Computed values

compound	symmetry	method	result
C12H4B2Br2Cl4	C2/c	r2SCAN+rVV10	mean electron mass 6.50 m_e
monoclinic MgHfPd3	Cm	r²SCAN	mean Bader charge (Mg) 1.57 e; mean Bader charge (Hf) 1.65 e; mean Bader charge (Pd) -1.07 e
MoNiGe	Pnma	r²SCAN	colour CIELAB (L*) 78; colour CIELAB (a*) -1; colour CIELAB (b*) 4; colour CIELAB (C*) 4
orthorhombic Ca3Si5	Fdd2	r²SCAN	resistivity times mean free path along worst axis 135 ×10⁻¹⁶ Ω m²
tetragonal CaRhAuSi2	I-4m2	r²SCAN	states at Fermi level with spin-orbit coupling 0.57 per eV per atom
orthorhombic Y2AuAl	Amm2	r²SCAN	states at the Fermi level per eV per atom of its element (Y 4d) 0.89; states at the Fermi level per eV per atom of its element (Au 5d) 0.081; states at the Fermi level per eV per atom of its element (Al 3p) 0.47
Na4HgBi2	R-3m	HSE	theoretical band gap 0.53 eV
hexagonal Y6RuSb2	P-62m	r2SCAN+rVV10	volume 27.0 Å³/atom
orthorhombic Sr3Au2Al3	Cmcm	r²SCAN	interband ε2 (0.5 eV) 69; interband ε2 (0.75 eV) 42; interband ε2 (1 eV) 30; interband ε2 (1.25 eV) 21; interband ε2 (1.5 eV) 16; interband ε2 (2 eV) 10
monoclinic Fe5Ge3	C2/c	r²SCAN	mean Bader basin volume (Fe) 11.2 Å³; mean Bader basin volume (Ge) 16.1 Å³
monoclinic PuTiBr6	C2/m	r2SCAN+U+rVV10	sizes of spin moments (with spin-orbit coupling, Pu) 4.65 μB; sizes of spin moments (with spin-orbit coupling, Ti) 0.90 μB; net spin moment (with spin-orbit coupling) 5.86 μB per formula unit
CuHfZrS4	Imma	r²SCAN	nearest neighbours (Cu–S) 2.27 Å; nearest neighbours (Hf–S) 2.55 Å; nearest neighbours (Zr–S) 2.58 Å
tetragonal RbKIn2Pb2	P4mm	HSE	theoretical band gap 0.00 eV
trigonal Cs3KZn2Cl8	P-3m1	r2SCAN+rVV10	distance to the next valence band 0.00 eV
cubic ScMgNiPt	F-43m	r²SCAN	plasma frequency 6.37 eV; rms Fermi velocity 6.36 ×10⁵ m/s; resistivity times mean free path 8.12 ×10⁻¹⁶ Ω m²
TaS3	P21/m	r2SCAN+rVV10	mean Bader charge (Ta) 2.08 e; mean Bader charge (S) -0.69 e